HSE12 gives TaV3Co4Ge4 in #8 (remark: doubtful: it includes the strain energy of another functional's geometry) an energy relative to the Pm ordering of 3.901 meV atom⁻¹. LDA predicts that Ni2In in #63 (remark: doubtful: it includes the strain energy of another functional's geometry) has an energy difference ΔE with respect to the P63/mmc phase of -20.86 meV atom⁻¹. MACE-MPA-0 (machine-learned potential) gives ZnCd3TeSe3 in #160 (remark: without LO-TO splitting) a highest phonon wavenumber at q = 0 (without LO–TO splitting) of 170 cm⁻¹. SG4 gives In7GaAs4P4 in #6 (remark: doubtful: it includes the strain energy of another functional's geometry) a ΔEf of -0.2 eV per atom. PBEsol gives Ta3WB4 in #8 (Cm ordering) a cell volume per atom of 11 Å^3/atom. r2SCAN predicts that NaCl-type MgTe (+1% uniaxial deformation along [001], cell otherwise fixed) has a median of the optical transition energies of 4.853 eV. B1WC gives InTlF6 in #143 (remark: doubtful: it includes the strain energy of another functional's geometry) an energy relative to the R-3 ordering of -1.059 meV atom⁻¹. MS-PBEl predicts that TiNb7 in #123 has an average DOS within approximately ±0.2 eV of the Fermi level of 1.628 states/eV per atom. SCAN+rVV10 predicts that CdZn4O5 in #139 (+2% equibiaxial strain in (001)) has a theoretical direct band gap of 1.878 eV. PBEsol gives MnPd2PtNi4 in P4/mmm a magnetization M of 0.8 μB per atom. r2SCAN+D3(BJ) gives Zr3S2Se2Te2 in #156 (lattice fixed to that of Mo3S2Se2Te2) a mean nearest-neighbor separation of 2.677 Å and a mean bond length between the Zr site and its 6 nearest neighbours of 2.679 Å. PET-OMAD-S (machine-learned potential) gives Mg2Zn5S7 in #160 an elastic stiffness constant C44 of 20.14 GPa, a Voigt-Reuss-Hill Poisson ratio ν_VRH of 0.328, a longitudinal wave velocity of the polycrystalline aggregate of 5.428 km/s, a polycrystalline transverse sound velocity of 2.745 km/s and a Debye temperature from elastic constants of 336.9 K.